r²SCAN predicts that an O atom (bonded to 1 In and 2 Ga; 3.12 Å from the defect) at an O vacancy holding one H (charge +1; as H on metal; the missing O was bonded to 2 In and 2 Zn; nearest metals In at 2.0 Å, Zn at 2.2 Å, In at 2.2 Å, Zn at 2.3 Å and Ga at 3.4 Å) in low-density a-InGaZnO₄ model with ρ = 5.24 g·cm⁻³ (remark: such values missed their lab check; a learned potential made the glass) has an electric quadrupole coupling constant C_Q of the O-17 nucleus of 4.97 MHz and an asymmetry parameter of the nuclear quadrupole interaction of 0.37.
PBE0-D4//rev-vdW-DF2 predicts that solid Ti(C15H28N3)(NMe2)3 (C15H28N3 has SMILES CN(C)C(=NC1CCCCC1)[N-]C1CCCCC1) (P21/c phase, molecular solid, 4 formula units in each primitive cell) (remark: the same calculation in rev-vdW-DF2 missed its lab check on differences between like compounds; melting and decomposition are ignored; this method overstates metal-organics' vapor pressures, on average over tenfold) has a log10 vapour pressure (Pa) at 25 °C of -0.4, a log10 vapour pressure (Pa) at 100 °C of 3.5, a log10 vapour pressure (Pa) at 150 °C of 5.3, a log10 vapour pressure (Pa) at 200 °C of 6.7 and a T_sub(P_vap = 1 Torr) of 343 K.
r²SCAN gives a single La impurity in organosilicate low-k glass (SiCOH) with one methyl group for each three Si (q = +1, average of the lowest-energy sites of the cells) (remark: this method missed its lab check; the glass is a bond-switching model) a separation of the lanthanum atom from its closest neighbor of 2.12 angstrom.
r²SCAN predicts that a Ga atom (bonded to 5 O at 1.92 to 2.06 Å) in amorphous In-Ga-Zn oxide (In:Ga:Zn = 3:1:1) (defect-free, quenched sample 2) (remark: such values missed their lab check; a learned potential made the glass) has a ⁷¹Ga quadrupolar coupling constant C_Q of 9.6 MHz and an asymmetry parameter of the nuclear quadrupole interaction of 0.59.
LAK predicts that LiTi3S6 [P-3m1] (r2SCAN structure) (remark: without dispersion, so weakly bound layers or chains may lie too far apart) has a ballistic conductance per unit area across the (0001) plane of 0.0403 ×10¹⁵ S/m², a ballistic conductance per unit area across the (101̄0) plane of 0.307 ×10¹⁵ S/m², a ballistic conductance per unit area across the (112̄0) plane of 0.309 ×10¹⁵ S/m² and a ballistic conductance per unit area across the (101̄1) plane of 0.303 ×10¹⁵ S/m².
scalar-relativistic PBE0 predicts that a pair of neutral K and Ir atoms in vacuum (lowest electronic state found, head-on collision, vs. center-of-mass energy) (remark: not checked against measurements) has a distance of closest approach at 300 eV of 0.845 angstrom, a distance of closest approach at 1000 eV of 0.617 angstrom and a distance of closest approach at 3000 eV of 0.4362 angstrom.
HSE06 on r²SCAN geometries gives an In atom (bonded to 5 O; 3.79 Å from the defect) at an O vacancy (charge 0; the missing O was bonded to 1 In and 2 Ga; nearest metals Ga at 1.4 Å, Ga at 1.7 Å, In at 2.3 Å, Ga at 3.5 Å and Zn at 3.6 Å) in non-crystalline In–Ga–Zn oxide with [In]:[Ga]:[Zn] = 2:3:1 (remark: such values missed their lab check, which had only other elements; a learned potential made the glass) a ¹¹⁵In quadrupolar coupling constant C_Q of -102 MHz.
a collision-limit estimate on ωB97M(2)//PBE0-D3(BJ) predicts that the gas-phase reaction SnMe3(NC4H8) → SnMe3 + NC4H8 (NC4H8: pyrrolidino) (remark: not checked against measurements) has a log10 of the upper-bound first-order rate constant (s⁻¹) in the high-pressure limit at 200 °C of -10.6, a log10 of the upper-bound first-order rate constant (s⁻¹) in the high-pressure limit at 300 °C of -5.3 and a log10 of the upper-bound first-order rate constant (s⁻¹) in the high-pressure limit at 400 °C of -1.6.
rev-vdW-DF2 gives MoOI₂* dissociation to MoOI* + I* at the (321) surface of molybdenum (remark: this method puts whole depositions too far uphill; a bond is so stretched that an adsorbate may be little more than its pieces) a reaction energy E_rxn, non-interacting separate adsorbates of -0.28 eV.
ωB97X-D3(BJ) gives gaseous AlMe2(CH2Ph)⁻ (doublet, anion of: (benzyl)dimethylaluminium) a shortest center-to-ligand Al-C distance of 2.008 angstrom, a maximum Al–C distance (central atom to ligand) of 2.052 angstrom, a smallest C–Al–C bond angle of 109 ° and a ∠(C–Al–C)_max of 112 °.
rev-vdW-DF2 gives a bilayer of α-In2Se3-type Ga2Se3 (fourfold side down) on α-In2Se3-type Ga2Se3 (fourfold side up) in AcBbA BcCaB stacking (sites lettered from the bottom, anions in capitals) (remark: not checked against measurements) a vacuum-aligned VBM (upper-side vacuum) of -6.175 eV and a CBM vs. vacuum (top surface) of -5.491 eV.
r²SCAN + one-dimensional multiphonon theory with HSE06 coupling predicts that a gold interstitial defect (Auᵢ) in alpha-quartz silicon dioxide (net spin moment: 0 μB for charge +1, 1 μB for charge 0) (remark: one charge is never the lowest (negative U); the carrier changes its orbital on the way; from an extrapolated curve; near or past the s-wave limit, so it only shows fast capture; such values missed their lab check badly, and real capture can be far faster) has a direct nonradiative multiphonon electron capture cross section at T = 300 K, initial charge state +1 of 1.3e-12 cm².
HSE06 gives C_i near the SiO₂/4H-SiC interface, polar (0001) and (000-1) faces (0.7 Å into the 4H-SiC from interface 2, the C face, (000-1), of 4H-SiC against SiO2, bonded to 1 C + 3 Si at charge +2, bonded to 1 C + 1 H + 2 Si at charge -2) (remark: one site in one model; this method missed its lab check; includes rebonding) an E_vert(+1 → 0) − EV in 4H-SiC of 2.88 eV, a reorganisation energy released in charge state 0 after vertical charge transition from +1 of 1.70 eV and a ΔQ (+1/0) of 5.2 amu^½ Å.
HISS predicts that calcium on the hafnium site (CaHf) in monoclinic hafnium dioxide (net spin moment: 1 μB for charge -1, 0 μB for charge -2) (remark: one charge is never the lowest (negative U)) has a ΔQ (-1/-2) of 3.22 amu^½ Å and a maximum atomic displacement between charge states -1 and -2 of 0.17 angstrom.
RPBE//r²SCAN+rVV10 predicts that the etch step (*Si)2(*SiCl)SiCl → the surface without it + SiCl2(g) (SiCl2 leaving, with its neighbour's Cl; biaxially strained by -2%) on Si(100)-(2×1):Cl with one Cl per dimer atom (in-plane cell area of 1.14 nm²) (remark: r2SCAN+rVV10 missed its lab check on barriers; for the first to leave a perfect terrace; the product is barely a minimum) has a reverse activation barrier with respect to the adsorbed final state of 0.04 eV.
r²SCAN gives the F dopant at the O site of amorphous In-Zn-O with cation ratio In:Zn = 1:1 (O site with initial bond lengths O–Zn 1.93, 1.95, 2.18 Å and O–In 2.05 Å, Fermi level at the CBM, chemical potentials from ½F₂ and ½O₂) (remark: a learned potential made the glass; not checked against measurements; one site in one model) a formation energy in charge state +1 of -1.45 eV.
optB88-vdW//rev-vdW-DF2 predicts that I atom transfer from adsorbed AlBrI₃ to the Al-terminated Al₃Ti(110) surface, leaving AlBrI₂* (remark: this method puts whole depositions too far uphill) has a reaction energy E_rxn, non-interacting separate adsorbates of -0.87 eV.
ωB97M-V/SMD//B3LYP-D4 gives the transition state in the aqueous cleavage of the In-O bond of [In(OH)3-OSi(OH)3]⁻ (a cluster model of a silicate of In) by acid hydrolysis with H3O⁺ (3 further explicit waters, etchant at 1 mol/L, hydrolysis; at this point: In-O breaks) a Wiberg bond index (WBI) for the In-O bond to the departing group of 0.06, an IAO charge on the central In atom of 1.64 e and an IAO charge on the leaving O of -0.92 e.
PBEsol gives tetragonal (P42/nmc) ZrO2 with Sr on 3.12% of the cation sites and compensating vacancies on 1.56% of the O sites (stress-free, one quasi-random Zr31SrO63 cell) (remark: the same calculation in r2SCAN+rVV10 missed its lab check) an energy difference from the polar Pca2_1 phase, E − E(Pca2_1) of 17.6 meV per formula unit.
HSE06 (as a correction to r²SCAN forces) predicts that zinc blende gallium(III) arsenide [F4̄3m] has a unit-cell edge length a of 5.667 angstrom. Experiment gives it a = 5.653 Å (sphalerite, 298 K).
r²SCAN+rVV10 gives a shorted capacitor of wurtzite Al0.67Sc0.33N (0001) between Ta(111) electrodes (8 cation planes thick, ordered alloy with zigzag chains of the rarer cation, bcc Ta strained to fit the film, single domain, at the interface that the polarization points away from) (remark: not checked against measurements; the electrode is strained by up to 5.3%; an electrode reconstructed; an interface reacted) an interfacial separation (outermost film cations to first electrode plane) of 2.41 angstrom, a buckling of the first electrode layer of 0.06 angstrom, an electrode Bader charge (half nearest the interface) of 3.58 e/nm², a Bader atomic charge averaged over the film's outermost N atoms of -2.10 e and a greatest out-of-plane protrusion of the film's N atoms past its interfacial cation layer of 0.81 angstrom.
r²SCAN-D4//ωB97X-D3(BJ) gives the reaction Ga(OAc)₃(g) → Ga(OAc)₂(g) + OAc(g) (remark: not checked against measurements) a ΔE_diss(0 K) of 4.24 eV.
r²SCAN predicts that Mn at the Σ9 symmetric tilt grain boundary with [11̄0] tilt axis and (114) habit plane in fcc Cu (1.08 nm² per solute atom) (remark: only its sign was checked against measurements) has a Rice-Wang ΔW_sep per solute, most favorable free-surface site on either side of the fracture (< 0 embrittling) of 0.06 eV and a ΔW_sep (solute at its lowest-energy fracture-surface site) of 0.01 J m-2.
r²SCAN gives interstitial O near the interface of amorphous Al2O3 on amorphous InGa3Zn2O8 (6.4 Å into the amorphous InGa3Zn2O8 from interface 2, bonded to 1 O at charge +2, bonded to 1 Ga + 2 In + 1 Zn at charge -2) (remark: one site in one model; the glass itself may hold the carrier; the defect moves or rebonds away from this site; the same calculation in HSE06 missed its lab check) a +1/0 CTL referenced to the VBM of amorphous InGa₃Zn₂O₈ of 0.26 eV and a 0/-2 CTL referenced to the VBM of amorphous InGa₃Zn₂O₈ of 0.61 eV.